DFT results

compound & symmetry & case & functional & remark & formation energy [eV] \\
\hline
FeCoPd$_2$ & I4/mmm & neutral Co$_\text{Fe}$, 32-atom simulation cell, with respect to the elemental phases & PBEsol & - & 0.37 \\
Sr$_3$FeN$_3$ & P6$_3$/m & neutral V$_\text{Fe}$, 28-atom simulation cell, with respect to the elemental phases & r2SCAN & doubtful & 4.41 \\
Cs$_5$H$_4$Br & C2/m & neutral V$_\text{H}$ (site 2 of 2), 30-atom simulation cell, with respect to the elemental phases & PBEsol & - & 0.76 \\
LaAg$_3$Zn$_2$ & P6/mmm & neutral La$_\text{i}$, 36-atom simulation cell, with respect to the elemental phases & r2SCAN & doubtful: a label or description may not fit the structure that was computed & 1.79 \\
In$_2$Ga$_4$Te$_5$Se & - & neutral Se$_\text{Te}$ (site 5 of 5) in a sheet, 36-atom simulation cell, with respect to the elemental phases & r2SCAN & - & -0.39 \\
Ge$_3$Si & Cm & neutral Si$_\text{Ge}$ (site 5 of 12), Si-rich limit, 64-atom supercell & HSE06 & doubtful: it includes the strain energy of another functional's geometry & 0.03 \\
La2PoH4 & R-3m & neutral Po vacancy, 49-atom cell, from the pure elements & LDA & doubtful: it includes the strain energy of another functional's geometry & 3.16 \\
CoPt$_6$Ni$_5$ & P4/mmm & neutral V$_\text{Ni}$ (site 3 of 3), 48-atom simulation cell, with respect to the elemental phases & r2SCAN & doubtful & 1.07 \\
Zr8Ga4CN3 & P-3m1 & neutral Ga vacancy (site 2 of 2), 48-atom cell, from the pure elements & PBEsol & - & 2.86 \\
PbCd$_3$Se$_3$Te & Pmm2 & neutral V$_\text{Se}$ (next to 3 Cd and 1 Pb), 32-atom simulation cell, with respect to the elemental phases & HSE06 & - & 2.74 \\
Zr$_4$CO & Pnc2 & neutral V$_\text{Zr}$ (next to 2 C and 1 O), 24-atom simulation cell, with respect to the elemental phases & PBEsol & - & 4.09 \\
Hg$_3$Zn$_2$Se$_5$ & Cm & neutral V$_\text{Hg}$ (site 2 of 3), 30-atom simulation cell, with respect to the elemental phases & PET-MAD-S 1.6 (machine-learned potential) & - & 1.88 \\